Simulation summary

vdW-DF-C09 gives Mn substituting for S (site 1 of 3) in ZrS3 (P21/m) (1 in 24) (remark: doubtful: the moment doesn't fit the electron count, so bands are partly filled on this k-mesh) a net magnetic moment of the simulation cell (spin only) of 4.35 Bohr magnetons and a largest local magnetic moment (spin contribution) of 3.905 Bohr magnetons. DFT (PBEsol) predicts that a Ba-on-La substitution in fergusonite LaNbO4 (on 1 of 4 sublattice sites) (remark: doubtful: the moment doesn't fit the electron count, so bands are partly filled on this k-mesh) has a net magnetic moment of the simulation cell (spin only) of 0.770 Bohr magnetons and a largest local magnetic moment (spin contribution) of 0.046 Bohr magnetons.